Calculated properties

Within HSE12, CoPtPd2 (space group #119) (lattice fixed to that of CoPtNi2) (remark: doubtful: the run may have ended in a false, metastable or unconverged electronic or spin state) is found to have a near-Fermi-level density of states (DOS, window half-width ≈ 0.2 eV) of 0.596 states/eV per atom and an electron spin polarization in an energy window around E_F of -54.08 %.
BaCaCdSb2 (space group #36) (uniaxial strain ε = +3% along [100]) was studied in DFT (PBEsol), where its volume equals 32 Å³/atom.
Within DFT (PBEsol), NiAgPd3Al (space group P-6m2) is found to have a density of 9.963 g/cc, a mean NN distance of 2.526 angstrom, a length of lattice vector a of 4.342 angstrom, a unit-cell parameter c of 5.234 angstrom and a mean Ag-site bond distance (CN = 11) of 2.709 angstrom.
Fe2P2O7 (space group #14) was studied in DFT (PBEsol) (remark: doubtful: the gap is so narrow that the bands may be crossed or inverted), where its theoretical VBM–CBM gap equals 0.1 eV.
Ir4In3Pb3 (space group #10) was studied in hybrid DFT (HSE06), where its theoretical VBM–CBM gap equals 0.0 eV.
ordered HfS1.5Te0.5 (space group #156) (lattice fixed to that of Pt2S3Te) was studied in DFT (LDA) (remark: doubtful: it relaxed to a cell whose proportions differ from the given one's by over 8%), where its theoretical VBM–CBM gap equals 0.0 eV.
Within hybrid DFT (HSE06), RuCu (space group #221) (remark: doubtful: it includes the strain energy of another functional's geometry) is found to have an E_form of 0.6 eV per atom.
C2HCl5 (space group Pnma) was studied in r2SCAN+D3(BJ), where its electron effective mass equals 1.79 m_e.
Within DFT (r2SCAN), zinc-blende CdSe (space group F-43m) (+2.4% biaxial strain in the (110) plane, other dimensions held) is found to have a hole effective mass (harmonic mean over directions) of 0.228 m_e, a strain energy of 10.46 meV/atom and a mean biaxial stress (tension positive) of 2.541 GPa. In the lab, unstrained CdSe (P63mc) shows a hole mass of 0.6 m_e.
Within SevenNet-l3i5 (machine-learned potential), Nb2AlMo (space group #225) (remark: without LO-TO splitting) is found to have an ω_max(Γ) of 311 cm-1.
Se2I (space group #12) was studied in HSE06+D3(BJ), where its theoretical VBM–CBM gap equals 1.1 eV.
Sn3ZrSSe7 (space group Cm) was studied in r2SCAN+rVV10 (remark: doubtful: the gap is so narrow that the bands may be inverted), where its hole effective mass (harmonic mean over directions) equals 0.690 m_e.